Computed values

intermetallic Mg7In2(10-10) (space group P-31m) (slab thickness = 9.5 Å) was studied in DFT-r2SCAN, where its theoretical band gap equals 0.0 eV.